## Bi<sub>2</sub>SrO<sub>4</sub> in C2/m, #12, substitutional Na on the Bi site (Na<sub>Bi</sub>) (site 2 of 2), 1 in 8
MACE-MPA-0 (machine-learned potential) results
remark: doubtful: it includes the strain energy of another functional's geometry
ΔE<sub>sub</sub>: 1.8 eV

## RuNi5Al6 in Cmmm, (010) surface, 6.1 Å film
PBEsol results
mean density of states in a window of roughly ±0.2 eV centred on E<sub>F</sub>: 0.504 states/eV per atom

## elpasolite NiNaRb<sub>2</sub>F<sub>6</sub>, (1 1 0)-oriented surface, 11.8 Å film
HSEsol results
remark: doubtful: this k-mesh is coarse for a metal
CBM depth below vacuum: 7.0 eV

## NiPt<sub>3</sub>La<sub>3</sub> in Imm2, #44, (1 0 0)-oriented surface, 6.0 Å film
PBEsol results
specific surface energy: 1.3 J m-2

## Al<sub>6</sub>GaInSb<sub>8</sub> in Cm, #8
PET-OMAD-S (machine-learned potential) results
v<sub>L</sub> (polycrystal): 4.288 km s⁻¹
transverse acoustic velocity v<sub>T</sub> in polycrystalline form: 2.355 km s⁻¹
Debye temperature from elastic constants: 252.5 K

## Pb<sub>4</sub>CaS<sub>5</sub> in Immm, #71, (0 1 0)-oriented surface, 8.8 Å film
PBEsol results
IP: 4.3 eV

## YPdAs in Pnma
PET-OMAD-S (machine-learned potential) results
atomic volume: 19 Å³/atom

## AgBaSi in P6<sub>3</sub>/mmc, #194, (11-20)-oriented surface, 4.4 Å film
r2SCAN+SOC results
work function Φ: 2.9 eV

## Pt<sub>2</sub>SnHfSe<sub>8</sub> in P2/m, #10, substitutional Rh on the Pt site (Rh<sub>Pt</sub>) (site 2 of 2), 1 in 4
rVV10 results
ΔE<sub>sub</sub>: -0.1 eV

## SiO<sub>2</sub> in P1, #1, substitutional Nb on the Si site (Nb<sub>Si</sub>) (site 2 of 4), 1 in 16
PBEsol results
total spin moment per cell: 1 Bohr magnetons

## NiTeS, neutral Ni-site vacancy (V<sub>Ni</sub>) in a sheet, 36-atom cell
r2SCAN results
calculated E<sub>LUMO</sub> − E<sub>HOMO</sub>: 0.000 eV

## MnCsCl<sub>3</sub> in R3m, #160, substitutional In on the Mn site (In<sub>Mn</sub>) (site 2 of 3), 1 in 6
DD-PBE0 results
remark: doubtful: the moment doesn't fit the electron count, so bands are partly filled on this k-mesh
calculated largest spacing between adjacent energy levels near the Fermi level: 1.906 eV
calculated E<sub>LUMO</sub> − E<sub>HOMO</sub>: 0.000 eV
total spin moment per cell: 5.5 Bohr magnetons
max. atomic spin moment m<sub>s</sub>: 4.554 Bohr magnetons